Computed values

Crystal, Space group, System, Theory, Remark, Result
Ra2Pa2O7, Cmcm, -, r²SCAN, -, D_calc 8.16 g cm⁻³; signed distance to the hull of all other phases (positive above) 35 meV/atom; cohesive energy 6.83 eV atom⁻¹
triclinic Hg10GeTcTe4S8, P1, -, r2SCAN+rVV10, -, maximum on-site magnetic moment 2.97 μB; net magnetization 0.00 T; energy gain of the FM state over the most stable alternative spin configuration -33 meV per magnetic atom
ZnTiN2, P21, -, HSE, -, computed bandgap 3.02 eV
Pb2NiF6, P42/ncm, -, r2SCAN+U+rVV10, -, D_calc 8.01 g cm⁻³; signed distance to the hull of all other phases (positive above) -17 meV/atom
Co3Ir2Pt, P3m1, -, r²SCAN, -, computed bandgap 0.00 eV
Ge2SeS, Pmn21, interstitial H, "the study of a defect (r2SCAN+rVV10, against HSE06's band edges)", -, "defect formation energy for a midgap Fermi level, minimized over the allowed atomic chemical potentials 1.39 eV"
(210)-oriented cubic Ge23RuN32 surface, P-43m, -, r²SCAN, may be polar, γ_surf 2.09 J/m²
tetragonal TiIn2HgS6, I41/amd, -, HSE, -, computed smallest valence-to-conduction band separation at the same k-point 1.16 eV